[ωB97M-V/C-PCM//B3LYP-D4] aqueous cleavage of the Si-O bond of Si(CH3)3-OSi(OH)3 (a cluster model of a silylated oxide or low-k film) by HF with HCl, reactants plus 3 explicit H2O, preformed etchant complex conc. 1 M, direct non-adduct route (remark: this method missed its lab check): Gibbs energy barrier at 25 °C (largest rise from the reactants or any minimum reached first) = 91.1 kJ/mol, log10 of the Eyring rate per bond in s⁻¹ (25 °C, 1 mol/L of preassociated etchant) = -3.2
[RPBE//rev-vdW-DF2] reaction H2* → 2 H* on Si-terminated CoSi2(111) precovered with 8.1 Cl per nm², supercell area of 1.12 nm² (remark: not checked against measurements; the surface itself rearranges): reaction energy (each species adsorbed separately) = -0.07 eV